HSE (25% exact exchange in Si, 33% in Ge) defect energies with mass action gives as-grown Ge:Ga (Ga concentration 10^20.1 cm⁻³, growth at 650 °C) (remark: an upper limit) a log₁₀(compensating charge density/cm⁻³) of 12.